Compound	Space group	System	Theory	Remark	Result
hexagonal gallium nitride	-	B–Cd defect pair (B_Ga–Cd_Ga), charge -1, atom: B with 4 N at 1.57 to 1.71 Å, part of the defect	PBEsol ΔSCF on r2SCAN geometries	such values missed their lab check, which had only other elements	B 1s core-level binding energy shift relative to substitutional B on the Ga site in charge state 0 -0.53 eV
h-boron nitride	P63/mmc	B–H defect pair (B_N–H_i), at the measured lattice, charge +1, atom: B with 1 H at 1.29 Å, 2 N at 1.40 Å and 1 B at 1.84 Å, bonded to the defect's own B	r2SCAN ΔSCF	such values missed their lab check, which had only other elements; less sure, as charge may have moved towards the hole	B 1s core-level binding energy shift from the defect-free crystal 1.44 eV; final-state term of the B 1s CLS (referenced to the defect-free bulk) -0.65 eV
adsorbate-free W (110) facet	-	B atom (in BH2; bonded to 2 H, and to 4 W of the surface) of the adsorbed product of the step BH3 → BH2* + H*, coverage 0.88 × 10¹⁴ cm⁻²	r2SCAN ΔSCF on r2SCAN+rVV10 geometries	not checked against measurements; the product may have lower forms	work-function-corrected B 1s binding energy shift vs. B with 3 bonded H neighbours in BH3 vapour (Φ of the adsorbate-free surface added) -4.71 eV; initial-state B 1s binding energy shift (vs. B bound to 3 H in gaseous BH3, work function of the adsorbate-free surface added) 0.55 eV; final-state (FS) term of the B 1s CLS (ref. B bound to 3 H in BH3 gas, adsorbate-free surface WF added) -5.26 eV
cubic BAs	F-43m	As on B's site next to Be on B's site, charge +1, atom: B with 4 As at 2.05 to 2.07 Å, 3.5 Å from the defect	PBEsol ΔSCF on r2SCAN geometries	such values missed their lab check, which had only other elements; one k-point can split like atoms by about 0.3 eV	B 1s core-level binding energy shift from the defect-free crystal 0.55 eV
(101) surface of α-cristobalite SiO2 with a single-silanol density of 4.9 nm⁻²	-	B atom (in BCl; bonded to Cl, and to 2 O of the surface) of the adsorbed product of the step O-H* + O-BCl2* → (O)2BCl* + HCl (earlier: BCl3 binds at O-H and loses Cl as HCl), coverage 0.61 × 10¹⁴ cm⁻²	PBEsol ΔSCF on r2SCAN+rVV10 geometries	not checked against measurements; the product may have lower forms	shift in B 1s core ionisation energy relative to boron attached to 3 Cl in BCl3 gas -0.68 eV